LDA run on NbCrP (P31m), As substituting for P (next to 6 Cr and 3 Nb), 1 in 9 finished: density of states within about 0.4 eV of the Fermi level = 0.741 states/eV per atom, net spin moment of the cell = 0.001 μB, largest spin moment on one atom = 0.000 μB
HSE06 run on YZnSbO (P4/nmm, #129) finished: calculated widest gap near the Fermi level = 0.788 eV, calculated gap between filled and empty levels = 0.788 eV
Stillinger-Weber (force field) run on CdZn₃Se₂Te₂ (Cm, #8) finished: volume = 26.8 Å³ per atom
PBEsol+DMFT run on chromium gallium carbide (Cr₂GaC) (R3̄m, #166), (112̄0) facet, 7.1 Å film finished: largest lasting moment of a d shell in the paramagnet = 2.571 μB, largest instantaneous moment of a d shell = 3.047 μB
HSE06 run on YbSb₂O₄Br (P4/mmm, #123) finished: density of states within about 0.4 eV of the Fermi level = 0.220 states/eV per atom
r²SCAN run on Yb5Sn3 (I4/mcm), neutral C interstitial, 32-atom cell finished: largest shift of a host atom = 0.172 Å
GGA-PBEsol run on Zr3Mn3Ir3Si2Ge (Imm2) finished: formation energy = -0.53 eV per atom
GGA-PBEsol run on LuCuCoP₂(100) (I4̄m2, #119), 5.6 Å film finished: surface energy = 1.71 J/m²
GGA-PBEsol run on V8Pt, (101) film, about 11 Å thick ({310} on the underlying cubic axes) finished: lattice constant a = 8.843 Å, lattice constant b = 9.343 Å, mean distance to the nearest neighbour = 2.460 Å, height between the outermost atoms = 10.06 Å
r2SCAN+SOC run on BaZn₂Ga₅ (Immm, #71) finished: density of states within about 0.4 eV of the Fermi level = 0.252 states/eV per atom
HSE06 run on Ge₂SSe (P2₁/c, #14), free-standing 2D crystal, 1 layer finished: electron affinity = 3.12 eV
r²SCAN run on V₂MnRu₃ (P4/mmm, #123) (remark: not the ground state) finished: formation energy = -0.34 eV per atom